1. a Si dangling bond (backed by three Si) near the interface of HfO2 on Si(001), 0.7 Å into the Si from interface 2, the lower (001) face of Si against HfO2, total charge 0, reaction: Si-H + NH3 → Si-NH2 + H2: HSE06 + transition-state theory with a kT/h prefactor (remark: one path at one site in one model; an end point may not be fully relaxed; more than one step, with one saddle converged; not checked against measurements) lg(kf/s⁻¹), ZPE-corrected, at 125 °C -0.7, lg(kf/s⁻¹), ZPE-corrected, at 400 °C 5.1
2. O vacancy near the interface of monoclinic HfO2(001) on amorphous SiO2, 0.6 Å into the amorphous SiO2 from interface 1, total charge +2, reaction: H in the O vacancy + H on a nearby anion → the vacancy + H2: HSE06 + transition-state theory with a kT/h prefactor (remark: one path at one site in one model; not checked against measurements) lg(kf/s⁻¹), ZPE-corrected, at 125 °C 6.1, lg(kf/s⁻¹), ZPE-corrected, at 400 °C 9.1, log10(k_reverse [s⁻¹]) at 125 °C, incl. ZPE -4.7, log10(k_reverse [s⁻¹]) at 400 °C, incl. ZPE 2.7
3. threefold-coordinated Si atom with one dangling bond and three O neighbours, near the interface between SiO2 and Si0.5Ge0.5(001) strained to the Si lattice, 3.6 Å into the amorphous SiO2 from interface 2, total charge 0, reaction: Si-H + H2O → Si-OH + H2: HSE06 + transition-state theory with a kT/h prefactor (remark: one path at one site in one model; an end point may not be fully relaxed; not checked against measurements) lg(kf/s⁻¹), ZPE-corrected, at 125 °C -4.8, lg(kf/s⁻¹), ZPE-corrected, at 400 °C 2.7
4. a Ge dangling bond (backed by three O) near the interface of GeO2 on Ge(001), 3.7 Å into the amorphous GeO2 from interface 2, total charge 0, reaction: Ge• + H2O → Ge-OH + H: HISS + transition-state theory with a kT/h prefactor (remark: one path at one site in one model; the released atom ends up bonded, not free; the reactants have a lower arrangement; not checked against measurements) lg(kf/s⁻¹), ZPE-corrected, at 125 °C -6.7, lg(kf/s⁻¹), ZPE-corrected, at 400 °C 1.5